Calculated properties

1. cubic ordered MoCoSi0.25Ge0.75 (P-43m): PET-OMat-S (machine-learned potential) lowest ω_opt(Γ) (< 0 if imaginary) 125.3 1/cm